DFT results

With r²SCAN, we obtain for ZnPd₃O₇ in P1̄, #2 a net spin moment of 0.00 μB per atom.